Computed values

| formula | symmetry | case | functional | remark | result |
|---|---|---|---|---|---|
| AgBC4N4 | #215 | Al incorporated on the C sublattice, substitution level 1/16 | r2SCAN | - | total spin moment per cell 1 μ_B; largest local spin magnetic moment μ_spin 0.306 μ_B |
| Al4Ga2N3P3 | #156 | Sn incorporated on the Ga sublattice (4-fold site), substitution level 1/8 | LDA | doubtful: it includes the strain energy of another functional's geometry | substitution energy 1.55 eV |
| InPd7Sb2As2 | #12 | neutral Pd monovacancy (6-fold site), calculated in a cell of 48 atoms | HSE06 | - | density of states N(E) averaged over approximately EF ± 0.4 eV 0.263 states/eV per atom |
| Li2ScMnS4 | P2/m | neutral S vacancy (next to 3 Li, 2 Mn and 1 Sc), 32-atom cell | HSE06 | - | density of states N(E) averaged over approximately EF ± 0.4 eV 0.031 states/eV per atom; spin polarisation near the Fermi level 99.99 %; total spin moment per cell 18 μ_B; largest local spin magnetic moment μ_spin 4.513 μ_B |
| Pt2Si3 | #194 | Rh incorporated on the Pt sublattice, Rh doping level: 25% | r2SCAN | - | density of states N(E) averaged over approximately EF ± 0.4 eV 0.256 states/eV per atom |
| HfSnSe3 | #11 | 2D sheet, 1-layer slab | optB88-vdW | - | calculated minimum direct band gap 0.622 eV |
| ZrTaNb4N6 | P3m1 | neutral Nb vacancy (site 3 of 4), 48-atom cell | r2SCAN | - | average outward displacement of the defect's nearest neighbors 0.051 Å; largest displacement of a host atom 0.082 Å |
| SnLaMg2Ge | #107 | - | PBEsol | without LO-TO splitting | highest optical phonon frequency at Γ 276 cm^-1 |
| V4Mo5 | I4/mmm | (110) surface, 12.9 Å film | SCAN+rVV10 | - | electron work function 4.76 eV |
| CoIrPt4Al8 | C2/m | - | MACE-MPA-0 (machine-learned potential) | - | bulk modulus B 169 GPa |
| PdBaP | #109 | (100) slab, 6.6-Å-thick slab | r2SCAN+SOC | - | density of states N(E) averaged over approximately EF ± 0.2 eV 0.836 states/eV per atom |
| Ni3CuO | Pm-3m | neutral Ni-on-Cu antisite, 40-atom cell, from the pure elements | r2SCAN | doubtful | energy of formation 0.39 eV |
| Ir3V | #221 | Fe incorporated on the Ir sublattice, Fe doping level: 16.7% | vdW-DF | doubtful | density of states N(E) averaged over approximately EF ± 0.4 eV 0.882 states/eV per atom; spin polarisation near the Fermi level -21.72 %; total spin moment per cell 1.592 μ_B; largest local spin magnetic moment μ_spin 2.255 μ_B |
| D03 GaFe3 | - | Ge incorporated on the Ga sublattice, substitution level 1/8 | MACE-MPA-0 (machine-learned potential) | - | substitution energy 0.02 eV |
| Ag3Sn2Sb2 | P-1 | - | PBEsol | doubtful: the cells may differ in a second way, such as a distortion that only some of them made, so their differences needn't come from the stated change | cell volume per atom 23.4 Å^3/atom |
| Ga2In3P2Sb3 | #160 | (11-20) slab, 8.6-Å-thick slab | HSE06 | - | calculated energy gap 1.44 eV |
| Cu2YMg2Ge2 | #166 | (11-20) slab, 8.4-Å-thick slab | LDA | - | density of states N(E) averaged over approximately EF ± 0.2 eV 0.272 states/eV per atom |
| α-SnO | - | Sb incorporated on the Sn sublattice, Sb doping level: 25% | r2SCAN+D3(BJ) | - | density of states N(E) averaged over approximately EF ± 0.4 eV 0.204 states/eV per atom |
| RhNb4 | #166 | - | PBEsol | - | density of states N(E) averaged over approximately EF ± 0.4 eV 0.903 states/eV per atom |
| Sr2P | #227 | (001) slab, 9.3-Å-thick slab | r2SCAN+D3(BJ) | - | calculated energy gap 0.00 eV |
| ZnBa2Si3 | #69 | neutral Si monovacancy (site 1 of 2), calculated in a cell of 24 atoms | r2SCAN | - | density of states N(E) averaged over approximately EF ± 0.4 eV 0.492 states/eV per atom |
| In3Pd7 | #12 | neutral Pd monovacancy (site 2 of 4), calculated in a cell of 30 atoms | r2SCAN | - | average outward displacement of the defect's nearest neighbors -0.039 Å; largest displacement of a host atom 0.179 Å |
| LiCrGe2O6 | C2/c | (001) surface, 10.2 Å film | HSE06 | - | largest local spin magnetic moment μ_spin 2.536 μ_B |
| Bi2MgTe4 | - | 2D sheet | r2SCAN | - | cell length a 4.365 Å; height difference Δz between the highest and lowest atoms 10.90 Å |
| Ti4Zr3N7 | #166 | - | MACE-MPA-0 (machine-learned potential) | - | bulk modulus B 257 GPa |
| Pd2ZrBaSb2 | #164 | (11-20) slab, 6.8-Å-thick slab | r2SCAN | - | density of states N(E) averaged over approximately EF ± 0.2 eV 0.568 states/eV per atom |
| CuSn2 | Fm-3m | - | PBEsol | doubtful | density of states N(E) averaged over approximately EF ± 0.2 eV 0.500 states/eV per atom; mean magnitude of the group velocity on the Fermi surface 10.73 10⁵ m/s |
| zinc-blende GaN | #216 | Mn incorporated on the Ga sublattice, substitution level 1/16 | PBEsol | - | total spin moment per cell 4 μ_B; largest local spin magnetic moment μ_spin 3.172 μ_B |
| PtTiSc | #189 | - | r2SCAN | - | density of states N(E) averaged over approximately EF ± 0.4 eV 0.791 states/eV per atom |
| NiIr3 | #69 | - | PBEsol | - | cell volume per atom 13.3 Å^3/atom |
| Pt3Mn | #194 | (0001) slab, 11.2-Å-thick slab | r2SCAN | doubtful | spin polarisation near the Fermi level 5.94 % |
| GaInAuCa | #12 | (100) slab, 10.4-Å-thick slab | HISS | doubtful | density of states N(E) averaged over approximately EF ± 0.2 eV 0.310 states/eV per atom |